DFT results

* monoclinic CaCoF5 [C2/m], -3% biaxial strain in the (001) plane, other dimensions held: MACE-MPA-0 (machine-learned potential) (remark: doubtful) energy relative to the unstrained cell 15.44 meV/atom, mean in-plane stress, positive in tension -5.650 GPa
* Cs2MoF6 [P-3m1]: DFT-LDA formation energy -2.91 eV per atom
* rhombohedral Cd3Hg2S3Te2 [R3m]: r²SCAN formation energy -0.48 eV per atom
* Ba4SbTe2I [P2]: HSE formation energy -1.83 eV per atom
* tetragonal Al8Pb [I4/mmm]: DFT-LDA volume 17.4 Å³ per atom
* monoclinic CaCs2Mn2Te4 [C2/m]: r²SCAN volume 37.3 Å³ per atom
* trigonal Al4Ga4Se7Te [P3m1]: rev-vdW-DF2 formation energy -0.61 eV per atom
* Hf3RuRh2 [P4/mmm], at 8 GPa: r²SCAN lattice constant a 3.227 Å, lattice constant c 9.436 Å, density 14.23 g/cm³, mean distance to the nearest neighbour 2.768 Å, shortest distance from Ru to its first shell of neighbours 2.771 Å, longest distance from Ru to its first shell of neighbours 2.771 Å
* tetragonal GaHfMn [I4mm]: WC calculated band gap 0.00 eV
* triclinic C6H28N6S6Ge2 [P-1]: r²SCAN (remark: without LO-TO splitting) highest zone-center phonon 3429 cm⁻¹
* hexagonal Cu15Pt [P-6m2]: SevenNet-l3i5 (machine-learned potential) volume 12.1 Å³ per atom
* orthorhombic ordered AlAs0.8Sb0.2 [Imm2]: PET-MAD-S 1.6 (machine-learned potential) volume 24.1 Å³ per atom